Calculations on Co replacing Hf (CoHf) in HZO (HfZrO<sub>4</sub>) in Pc (polar orthorhombic phase, Hf and Zr in alternate (001) planes, charge -1, spin 2, about C1 symmetry, nucleus: Zr with 7 O at 2.00 to 2.29 Å, 3.54 Å from the atom with the most spin) with r2SCAN on HSE06 geometries (remark: hardly checked against measurements for such a metal; the isotropic part lacks core polarization; in a test radical the isotropic part was over 25% off the all-electron value) yield a ⁹¹Zr anisotropic hyperfine coupling constant b (A∥ = a + 2b) of -0.46 MHz.
Calculations on Ga on Zr's site next to a vacancy of O in monoclinic ZrO2 in P21/c (charge 0, spin 1/2, on the O site with 3 Zr at a mean 2.09 Å, about C1 symmetry, nucleus: Zr with 6 O at 2.04 to 2.28 Å, 3.48 Å from the atom with the most spin) with HSE (remark: hardly checked against measurements for such a metal; this charge is never the stable one; the orbital term is left out, and may be large; the isotropic part lacks core polarization) yield a ⁹¹Zr anisotropic hyperfine coupling constant b (A∥ = a + 2b) of -9.94 MHz.